Relaxed structures from a DFT study of these cases:
- Mo vacancy in MoSi2 (I4/mmm)
- Si vacancy in MoSi2 (I4/mmm)
- Mo on Si's site in MoSi2 (I4/mmm)
- Si on Mo's site in MoSi2 (I4/mmm)
- Mo on Si's site paired with interstitial Si in MoSi2 (I4/mmm)
- interstitial Mo in MoSi2 (I4/mmm)

They can include metastable forms and reference structures, such as a clean host or a free molecule. Learned potentials proposed many of the starting structures, and made any amorphous part.

A periodic cell (Mo101Si199), relaxed in r2SCAN:
300
Lattice="0 0 15.6363 0 -16.0089 0 16.0089 0 0" pbc="T T T"
Mo 6.406 -12.807 0.001
Mo 9.605 -12.807 0.002
Mo 16.007 -12.807 0.015
Mo 6.404 -9.603 -0.001
Mo 9.605 -9.603 -0.001
Mo 0 -6.402 0.002
Mo 3.203 -6.403 -0.001
Mo 6.404 -6.403 -0.001
Mo 9.604 -6.402 -0.001
Mo 12.805 -6.403 -0.001
Mo 0 -3.203 0.002
Mo 3.203 -3.201 -0.001
Mo 6.404 -3.202 -0.001
Mo 9.604 -3.202 -0.001
Mo 12.805 -3.202 -0.001
Mo 6.404 -0.001 -0.001
Mo 9.605 -0.001 -0.001
Si 14.366 -14.458 1.255
Si 1.638 -14.437 1.265
Si 4.811 -14.412 1.286
Si 8.005 -14.409 1.287
Si 11.198 -14.413 1.285
Si 1.637 -11.176 1.265
Si 4.811 -11.201 1.286
Si 8.005 -11.204 1.287
Si 11.198 -11.2 1.285
Si 14.366 -11.156 1.255
Si 1.607 -7.997 1.286
Si 4.807 -8 1.286
Si 8.004 -8.002 1.287
Si 11.201 -7.999 1.285
Si 14.404 -7.995 1.286
Si 1.603 -4.802 1.287
Si 4.805 -4.802 1.287
Si 8.004 -4.802 1.286
Si 11.204 -4.802 1.287
Si 14.407 -4.802 1.287
Si 1.607 -1.608 1.286
Si 4.807 -1.604 1.286
Si 8.004 -1.603 1.287
Si 11.201 -1.606 1.285
Si 14.404 -1.609 1.286
Si 0.004 -16.004 2.604
Si 3.199 -12.807 2.605
Si 6.407 -12.807 2.62
Si 9.603 -12.807 2.62
Si 12.814 -12.807 2.604
Mo 15.961 -12.807 2.623
Si 0.004 -9.61 2.604
Si 3.213 -9.595 2.621
Si 6.406 -9.602 2.621
Si 9.602 -9.601 2.621
Si 12.793 -9.59 2.621
Si 0.001 -6.4 2.62
Si 3.205 -6.401 2.621
Si 6.406 -6.401 2.621
Si 9.602 -6.4 2.62
Si 12.804 -6.4 2.621
Si 0.001 -3.204 2.62
Si 3.205 -3.204 2.621
Si 6.406 -3.204 2.621
Si 9.602 -3.205 2.62
Si 12.804 -3.204 2.621
Si 3.213 -0.009 2.621
Si 6.406 -0.003 2.621
Si 9.602 -0.003 2.621
Si 12.793 -0.014 2.621
Mo 1.606 -14.411 3.92
Mo 4.798 -14.41 3.91
Mo 8.006 -14.407 3.908
Mo 11.215 -14.41 3.909
Mo 14.398 -14.42 3.929
Mo 1.606 -11.203 3.92
Mo 4.798 -11.204 3.91
Mo 8.006 -11.206 3.908
Mo 11.215 -11.204 3.909
Mo 14.398 -11.193 3.929
Mo 1.603 -8.011 3.91
Mo 4.805 -8.002 3.909
Mo 8.004 -8.004 3.908
Mo 11.203 -8 3.91
Mo 14.406 -8.011 3.909
Mo 1.601 -4.802 3.909
Mo 4.803 -4.802 3.908
Mo 8.004 -4.802 3.909
Mo 11.206 -4.802 3.909
Mo 14.408 -4.802 3.908
Mo 1.603 -1.594 3.91
Mo 4.805 -1.603 3.909
Mo 8.004 -1.601 3.909
Mo 11.203 -1.604 3.91
Mo 14.406 -1.594 3.909
Si 0.003 -12.807 5.25
Si 3.222 -12.807 5.213
Si 6.404 -12.807 5.196
Si 9.605 -12.807 5.196
Si 12.782 -12.807 5.219
Si 0.001 -9.582 5.216
Si 3.223 -9.585 5.205
Si 6.405 -9.602 5.198
Si 9.603 -9.602 5.198
Si 12.782 -9.579 5.209
Si 0 -6.403 5.196
Si 3.205 -6.401 5.197
Si 6.405 -6.401 5.196
Si 9.603 -6.401 5.197
Si 12.804 -6.401 5.198
Si 0 -3.202 5.196
Si 3.205 -3.203 5.197
Si 6.405 -3.203 5.196
Si 9.603 -3.204 5.197
Si 12.804 -3.204 5.198
Si 0.001 -0.023 5.216
Si 3.223 -0.019 5.205
Si 6.406 -0.002 5.198
Si 9.603 -0.003 5.198
Si 12.782 -0.026 5.209
Si 1.607 -14.414 6.546
Si 4.808 -14.409 6.534
Si 8.004 -14.408 6.53
Si 11.201 -14.41 6.536
Si 14.401 -14.414 6.549
Si 1.607 -11.199 6.546
Si 4.808 -11.204 6.534
Si 8.004 -11.206 6.53
Si 11.201 -11.204 6.536
Si 14.401 -11.199 6.549
Si 1.603 -7.999 6.535
Si 4.808 -7.999 6.533
Si 8.004 -8.002 6.53
Si 11.199 -7.997 6.534
Si 14.407 -7.998 6.535
Si 1.601 -4.802 6.53
Si 4.804 -4.802 6.53
Si 8.004 -4.802 6.53
Si 11.204 -4.802 6.53
Si 14.408 -4.802 6.531
Si 1.603 -1.606 6.535
Si 4.808 -1.606 6.533
Si 8.004 -1.602 6.53
Si 11.199 -1.607 6.534
Si 14.407 -1.606 6.535
Mo -0.001 -12.807 7.818
Mo 3.202 -12.807 7.823
Mo 6.404 -12.807 7.818
Mo 9.605 -12.807 7.818
Mo 12.806 -12.807 7.825
Mo 0.001 -9.604 7.824
Mo 3.203 -9.603 7.82
Mo 6.405 -9.604 7.817
Mo 9.604 -9.604 7.818
Mo 12.805 -9.602 7.821
Mo 0 -6.402 7.818
Mo 3.203 -6.402 7.818
Mo 6.404 -6.402 7.818
Mo 9.604 -6.402 7.818
Mo 12.806 -6.402 7.818
Mo 0 -3.202 7.818
Mo 3.203 -3.203 7.818
Mo 6.404 -3.202 7.818
Mo 9.604 -3.203 7.818
Mo 12.806 -3.203 7.818
Mo 0.001 -0.001 7.824
Mo 3.203 -0.001 7.82
Mo 6.405 -0.001 7.817
Mo 9.604 -0.001 7.818
Mo 12.805 -0.002 7.821
Si 1.603 -14.409 9.113
Si 4.806 -14.409 9.108
Si 8.004 -14.409 9.106
Si 11.202 -14.41 9.109
Si 14.406 -14.41 9.113
Si 1.603 -11.204 9.113
Si 4.806 -11.204 9.108
Si 8.004 -11.205 9.106
Si 11.202 -11.203 9.109
Si 14.406 -11.204 9.113
Si 1.603 -8 9.108
Si 4.805 -8.002 9.107
Si 8.004 -8.002 9.106
Si 11.203 -8.001 9.107
Si 14.406 -8 9.108
Si 1.602 -4.802 9.106
Si 4.804 -4.802 9.106
Si 8.004 -4.802 9.107
Si 11.204 -4.802 9.107
Si 14.407 -4.802 9.107
Si 1.603 -1.604 9.108
Si 4.805 -1.603 9.107
Si 8.004 -1.602 9.106
Si 11.203 -1.603 9.107
Si 14.406 -1.605 9.108
Si 0 -12.807 10.441
Si 3.207 -12.807 10.44
Si 6.405 -12.807 10.438
Si 9.604 -12.807 10.439
Si 12.802 -12.807 10.441
Si 0 -9.6 10.44
Si 3.204 -9.603 10.439
Si 6.405 -9.603 10.438
Si 9.603 -9.603 10.438
Si 12.805 -9.602 10.439
Si 0 -6.402 10.439
Si 3.204 -6.402 10.438
Si 6.404 -6.402 10.438
Si 9.604 -6.402 10.438
Si 12.805 -6.401 10.438
Si 0 -3.203 10.439
Si 3.204 -3.203 10.438
Si 6.404 -3.202 10.438
Si 9.604 -3.203 10.438
Si 12.805 -3.203 10.438
Si 0 -0.004 10.44
Si 3.204 -0.002 10.439
Si 6.405 -0.001 10.438
Si 9.603 -0.001 10.438
Si 12.805 -0.002 10.439
Mo 1.602 -14.409 11.725
Mo 4.805 -14.408 11.726
Mo 8.004 -14.408 11.727
Mo 11.204 -14.409 11.726
Mo 14.407 -14.409 11.725
Mo 1.602 -11.205 11.725
Mo 4.805 -11.205 11.726
Mo 8.004 -11.205 11.727
Mo 11.204 -11.205 11.726
Mo 14.407 -11.204 11.725
Mo 1.602 -8.002 11.726
Mo 4.804 -8.003 11.726
Mo 8.004 -8.003 11.726
Mo 11.205 -8.002 11.726
Mo 14.407 -8.001 11.726
Mo 1.602 -4.802 11.727
Mo 4.803 -4.802 11.726
Mo 8.004 -4.802 11.727
Mo 11.205 -4.802 11.726
Mo 14.407 -4.802 11.727
Mo 1.602 -1.603 11.726
Mo 4.804 -1.602 11.726
Mo 8.004 -1.601 11.726
Mo 11.205 -1.602 11.726
Mo 14.407 -1.603 11.726
Si 0.001 -12.807 13.003
Si 3.206 -12.807 13.01
Si 6.406 -12.807 13.013
Si 9.603 -12.807 13.013
Si 12.803 -12.807 13.01
Si 0 -9.601 13.01
Si 3.205 -9.602 13.011
Si 6.405 -9.603 13.014
Si 9.603 -9.603 13.014
Si 12.803 -9.601 13.01
Si 0 -6.401 13.013
Si 3.204 -6.401 13.014
Si 6.405 -6.402 13.014
Si 9.603 -6.401 13.014
Si 12.805 -6.401 13.013
Si 0 -3.204 13.013
Si 3.204 -3.203 13.014
Si 6.405 -3.203 13.014
Si 9.603 -3.203 13.014
Si 12.805 -3.204 13.014
Si 0 -0.004 13.01
Si 3.205 -0.003 13.011
Si 6.405 -0.001 13.014
Si 9.603 -0.002 13.014
Si 12.803 -0.003 13.01
Si 1.606 -14.413 14.336
Si 4.809 -14.409 14.343
Si 8.005 -14.409 14.347
Si 11.199 -14.409 14.342
Si 14.403 -14.412 14.333
Si 1.606 -11.201 14.336
Si 4.809 -11.204 14.343
Si 8.005 -11.204 14.347
Si 11.199 -11.204 14.342
Si 14.403 -11.201 14.333
Si 1.603 -7.997 14.342
Si 4.807 -7.999 14.344
Si 8.004 -8.002 14.347
Si 11.2 -7.998 14.343
Si 14.407 -7.997 14.342
Si 1.603 -4.802 14.347
Si 4.805 -4.802 14.347
Si 8.004 -4.802 14.347
Si 11.204 -4.802 14.347
Si 14.407 -4.802 14.347
Si 1.603 -1.607 14.342
Si 4.807 -1.605 14.344
Si 8.004 -1.603 14.347
Si 11.2 -1.607 14.343
Si 14.407 -1.608 14.342
Mo 3.217 -12.807 15.624
Mo 12.794 -12.807 15.624
Mo 0.001 -9.59 15.624
Mo 3.204 -9.603 15.633
Mo 12.803 -9.601 15.632
Mo 0.001 -0.014 15.624
Mo 3.204 -0.002 15.633
Mo 12.803 -0.004 15.632

A periodic cell (Mo99Si201), relaxed in r2SCAN:
300
Lattice="0 0 15.6363 0 -16.0089 0 16.0089 0 0" pbc="T T T"
Mo 16.002 -15.964 0
Si 15.813 -13.002 0
Mo 3.208 -12.803 0
Mo 6.393 -12.805 0
Mo 9.631 -12.807 0
Mo 12.851 -12.813 0
Mo 0.003 -9.598 0
Mo 3.219 -9.587 0
Mo 6.41 -9.602 0
Mo 9.608 -9.604 0
Mo 12.798 -9.593 0
Mo 0.001 -6.413 0
Mo 3.204 -6.397 0
Mo 6.406 -6.4 0
Mo 9.604 -6.401 0
Mo 12.806 -6.4 0
Mo -0.001 -3.175 0
Mo 3.202 -3.199 0
Mo 6.405 -3.202 0
Mo 9.602 -3.204 0
Mo 12.805 -3.201 0
Mo 3.213 -0.008 0
Mo 6.406 0 0
Mo 9.605 -0.001 0
Mo 12.791 -0.015 0
Si 1.679 -14.452 1.288
Si 14.301 -14.514 1.33
Si 4.82 -14.418 1.295
Si 8.005 -14.41 1.288
Si 11.19 -14.421 1.295
Si 1.647 -11.159 1.266
Si 4.818 -11.188 1.294
Si 8.006 -11.2 1.288
Si 11.198 -11.192 1.292
Si 14.363 -11.127 1.288
Si 1.619 -7.989 1.294
Si 4.816 -7.991 1.289
Si 8.005 -7.998 1.288
Si 11.194 -7.989 1.289
Si 14.397 -7.986 1.295
Si 1.607 -4.8 1.288
Si 4.808 -4.801 1.288
Si 8.003 -4.803 1.289
Si 11.2 -4.803 1.289
Si 14.405 -4.802 1.288
Si 1.615 -1.608 1.292
Si 4.817 -1.612 1.289
Si 8.003 -1.606 1.289
Si 11.187 -1.62 1.292
Si 14.394 -1.617 1.295
Si 3.222 -12.8 2.614
Si 6.408 -12.804 2.625
Si 9.604 -12.805 2.625
Si 12.791 -12.803 2.62
Si 16.005 -12.811 2.646
Si 0.007 -9.585 2.614
Si 3.211 -9.595 2.622
Si 6.41 -9.599 2.624
Si 9.602 -9.6 2.624
Si 12.796 -9.588 2.628
Si 0.002 -6.399 2.625
Si 3.208 -6.397 2.624
Si 6.407 -6.4 2.625
Si 9.602 -6.4 2.625
Si 12.803 -6.397 2.625
Si 0.001 -3.203 2.625
Si 3.207 -3.204 2.624
Si 6.406 -3.204 2.625
Si 9.6 -3.206 2.626
Si 12.802 -3.208 2.625
Si 0.004 -0.015 2.62
Si 3.218 -0.011 2.628
Si 6.409 -0.003 2.625
Si 9.598 -0.004 2.625
Si 12.778 -0.029 2.639
Mo 1.599 -14.401 3.882
Mo 4.803 -14.407 3.909
Mo 8.006 -14.406 3.908
Mo 11.207 -14.408 3.909
Mo 14.406 -14.409 3.892
Mo 1.597 -11.21 3.88
Mo 4.804 -11.203 3.909
Mo 8.007 -11.206 3.908
Mo 11.211 -11.206 3.907
Mo 14.415 -11.208 3.882
Mo 1.603 -8.002 3.909
Mo 4.804 -8.003 3.909
Mo 8.006 -8.003 3.91
Mo 11.207 -8.003 3.909
Mo 14.408 -8.003 3.909
Mo 1.601 -4.799 3.908
Mo 4.803 -4.8 3.91
Mo 8.004 -4.802 3.911
Mo 11.206 -4.802 3.91
Mo 14.409 -4.801 3.908
Mo 1.601 -1.596 3.907
Mo 4.803 -1.599 3.909
Mo 8.004 -1.601 3.91
Mo 11.203 -1.603 3.912
Mo 14.408 -1.599 3.909
Si 3.204 -16.007 5.199
Si 0 -12.806 5.2
Si 3.207 -12.805 5.194
Si 6.406 -12.805 5.198
Si 9.604 -12.805 5.199
Si 12.803 -12.806 5.198
Si 0.002 -9.6 5.194
Si 3.203 -9.604 5.197
Si 6.405 -9.603 5.199
Si 9.605 -9.603 5.199
Si 12.808 -9.602 5.199
Si 0.001 -6.401 5.198
Si 3.204 -6.401 5.199
Si 6.404 -6.402 5.199
Si 9.604 -6.402 5.2
Si 12.807 -6.402 5.199
Si 0.001 -3.202 5.199
Si 3.204 -3.201 5.199
Si 6.404 -3.202 5.2
Si 9.602 -3.204 5.201
Si 12.806 -3.204 5.2
Si 0.001 -0.003 5.198
Si 6.405 0.001 5.199
Si 9.603 0 5.2
Si 12.805 -0.001 5.204
Si 1.604 -14.408 6.528
Si 4.804 -14.407 6.532
Si 8.005 -14.407 6.531
Si 11.205 -14.408 6.532
Si 14.406 -14.409 6.53
Si 1.604 -11.202 6.526
Si 4.804 -11.203 6.531
Si 8.005 -11.204 6.531
Si 11.206 -11.203 6.532
Si 14.408 -11.202 6.528
Si 1.603 -8.002 6.531
Si 4.804 -8.003 6.531
Si 8.005 -8.003 6.532
Si 11.206 -8.002 6.531
Si 14.409 -8.002 6.532
Si 1.603 -4.801 6.531
Si 4.804 -4.802 6.532
Si 8.004 -4.803 6.532
Si 11.206 -4.803 6.532
Si 14.408 -4.802 6.532
Si 1.603 -1.6 6.532
Si 4.804 -1.6 6.531
Si 8.004 -1.601 6.532
Si 11.204 -1.603 6.532
Si 14.408 -1.601 6.532
Mo 0.001 -16.004 7.818
Mo 3.2 -16.005 7.818
Mo 6.403 -16.006 7.818
Mo 9.606 -16.007 7.818
Mo 0.001 -12.805 7.818
Mo 3.198 -12.805 7.818
Mo 6.402 -12.805 7.818
Mo 9.608 -12.806 7.818
Mo 12.811 -12.805 7.818
Mo 0.001 -9.608 7.818
Mo 3.201 -9.606 7.818
Mo 6.404 -9.605 7.818
Mo 9.607 -9.605 7.818
Mo 12.81 -9.606 7.818
Mo 0.001 -6.404 7.818
Mo 3.201 -6.402 7.818
Mo 6.404 -6.403 7.818
Mo 9.606 -6.403 7.818
Mo 12.809 -6.403 7.818
Mo 0.001 -3.198 7.818
Mo 3.201 -3.199 7.818
Mo 6.403 -3.2 7.818
Mo 9.605 -3.201 7.818
Mo 12.809 -3.2 7.818
Mo 12.807 0.001 7.818
Si 1.604 -14.408 9.108
Si 4.804 -14.407 9.104
Si 8.005 -14.407 9.104
Si 11.205 -14.408 9.104
Si 14.406 -14.409 9.106
Si 1.604 -11.202 9.11
Si 4.804 -11.203 9.104
Si 8.005 -11.204 9.105
Si 11.206 -11.203 9.104
Si 14.408 -11.202 9.108
Si 1.603 -8.002 9.104
Si 4.804 -8.003 9.105
Si 8.005 -8.003 9.104
Si 11.206 -8.002 9.104
Si 14.409 -8.002 9.104
Si 1.603 -4.801 9.105
Si 4.804 -4.802 9.104
Si 8.004 -4.803 9.104
Si 11.206 -4.803 9.104
Si 14.408 -4.802 9.104
Si 1.603 -1.6 9.104
Si 4.804 -1.6 9.104
Si 8.004 -1.601 9.104
Si 11.204 -1.603 9.104
Si 14.408 -1.601 9.104
Si 3.204 -16.007 10.437
Si 0 -12.806 10.436
Si 3.207 -12.805 10.441
Si 6.406 -12.805 10.438
Si 9.604 -12.805 10.437
Si 12.803 -12.806 10.438
Si 0.002 -9.6 10.442
Si 3.203 -9.603 10.44
Si 6.405 -9.603 10.437
Si 9.605 -9.603 10.437
Si 12.808 -9.602 10.437
Si 0.002 -6.401 10.438
Si 3.204 -6.401 10.437
Si 6.404 -6.402 10.437
Si 9.604 -6.402 10.436
Si 12.807 -6.401 10.437
Si 0.001 -3.202 10.437
Si 3.204 -3.201 10.437
Si 6.404 -3.202 10.436
Si 9.602 -3.204 10.435
Si 12.806 -3.204 10.436
Si 0.001 -0.003 10.438
Si 6.405 0.001 10.437
Si 9.603 0 10.436
Si 12.805 -0.001 10.432
Mo 4.803 -14.407 11.727
Mo 8.006 -14.406 11.728
Mo 11.207 -14.408 11.727
Mo 14.406 -14.409 11.744
Mo 4.804 -11.203 11.727
Mo 8.007 -11.206 11.728
Mo 11.211 -11.206 11.729
Mo 1.603 -8.002 11.727
Mo 4.804 -8.003 11.727
Mo 8.006 -8.003 11.726
Mo 11.207 -8.003 11.727
Mo 14.408 -8.003 11.727
Mo 1.601 -4.799 11.728
Mo 4.803 -4.8 11.726
Mo 8.004 -4.802 11.725
Mo 11.206 -4.802 11.726
Mo 14.409 -4.801 11.728
Mo 1.601 -1.596 11.729
Mo 4.803 -1.599 11.727
Mo 8.004 -1.601 11.726
Mo 11.203 -1.603 11.724
Mo 14.408 -1.599 11.727
Mo 1.599 -14.401 11.754
Mo 1.597 -11.21 11.756
Mo 14.415 -11.208 11.754
Si 3.222 -12.8 13.022
Si 6.408 -12.804 13.011
Si 9.604 -12.805 13.011
Si 12.791 -12.803 13.016
Si 16.005 -12.811 12.99
Si 0.007 -9.585 13.022
Si 3.211 -9.595 13.014
Si 6.41 -9.599 13.012
Si 9.602 -9.6 13.012
Si 12.796 -9.588 13.008
Si 0.002 -6.399 13.011
Si 3.208 -6.397 13.012
Si 6.407 -6.4 13.011
Si 9.602 -6.4 13.011
Si 12.803 -6.397 13.011
Si 0.001 -3.203 13.011
Si 3.207 -3.204 13.012
Si 6.406 -3.204 13.011
Si 9.6 -3.206 13.01
Si 12.802 -3.208 13.011
Si 0.004 -0.015 13.016
Si 3.218 -0.011 13.008
Si 6.409 -0.003 13.011
Si 9.598 -0.004 13.011
Si 12.778 -0.029 12.997
Si 1.679 -14.452 14.348
Si 14.301 -14.514 14.307
Si 4.82 -14.418 14.341
Si 8.005 -14.41 14.347
Si 11.19 -14.421 14.341
Si 4.817 -11.188 14.342
Si 8.006 -11.2 14.348
Si 11.198 -11.191 14.344
Si 14.363 -11.127 14.348
Si 1.619 -7.989 14.342
Si 4.816 -7.991 14.347
Si 8.005 -7.998 14.348
Si 11.194 -7.989 14.347
Si 14.398 -7.987 14.341
Si 1.607 -4.8 14.348
Si 4.808 -4.801 14.348
Si 8.003 -4.803 14.347
Si 11.2 -4.803 14.347
Si 14.405 -4.802 14.347
Si 1.615 -1.608 14.344
Si 4.817 -1.612 14.347
Si 8.003 -1.606 14.347
Si 11.187 -1.62 14.344
Si 14.394 -1.617 14.341
Si 1.647 -11.159 14.37
